C4H2ClN3O2 in Pna21 by r2SCAN+rVV10 -> E(VB) − E(VB−1) 0.00 eV
AuInF6 in P41212 by DFT-r2SCAN -> E(VB) − E(VB−1) 0.00 eV
silver lanthanum tungstate (LaAgW2O8) in P-1 by DFT-r2SCAN -> E(VB) − E(VB−1) 1.23 eV
ScMgIrSn in F-43m by DFT-r2SCAN -> E(VB) − E(VB−1) 0.40 eV
Ra3Sc4O9 in R-3m by DFT-r2SCAN -> E(VB) − E(VB−1) 0.00 eV
K2Li2SeS in P4mm by DFT-r2SCAN -> E(VB) − E(VB−1) 0.00 eV
rock-salt CaTe in Fm-3m by r2SCAN+rVV10 -> E(VB) − E(VB−1) 0.00 eV
Rb3LiTh2S6 in C2/m by r2SCAN+rVV10 -> E(VB) − E(VB−1) 0.00 eV
C4H6N2O3 in P212121 by r2SCAN+rVV10 -> E(VB) − E(VB−1) 0.00 eV
AcInTe2 in R-3m by r2SCAN+rVV10 -> E(VB) − E(VB−1) 1.45 eV
Na3TlAt4 in Cmmm by r2SCAN+rVV10 -> E(VB) − E(VB−1) 0.53 eV
C9H14CdKN3O10 in P-1 by r2SCAN+rVV10 -> E(VB) − E(VB−1) 0.06 eV
NaLi2YSb2 in P-3m1 by DFT-r2SCAN -> E(VB) − E(VB−1) 0.37 eV
KSbBr2F4 in P42/m by DFT-r2SCAN -> E(VB) − E(VB−1) 0.00 eV
lithium sulfate (Li2SO4) in Cmcm by DFT-r2SCAN -> E(VB) − E(VB−1) 0.45 eV
Cu6GeWSe8 in P63mc by DFT-r2SCAN -> E(VB) − E(VB−1) 0.00 eV
SrB2O2(OH)4 in C2/c by DFT-r2SCAN -> E(VB) − E(VB−1) 0.00 eV
K2SiSeS2 in C2/m by r2SCAN+rVV10 -> E(VB) − E(VB−1) 0.17 eV
Fr2CuAsBr6 in Fm-3m by r2SCAN+rVV10 -> E(VB) − E(VB−1) 0.35 eV
Rb2PbBe2F8 in R-3m by DFT-r2SCAN -> E(VB) − E(VB−1) 0.64 eV
SrAl2As2 in R-3m by r2SCAN+rVV10 -> E(VB) − E(VB−1) 1.51 eV
C12H18N4O in P-1 by r2SCAN+rVV10 -> E(VB) − E(VB−1) 0.00 eV
Tl2CeSb2S6 in C2/m by r2SCAN+rVV10 -> E(VB) − E(VB−1) 0.07 eV
K2TlAl3F12 in R-3m by DFT-r2SCAN -> E(VB) − E(VB−1) 1.96 eV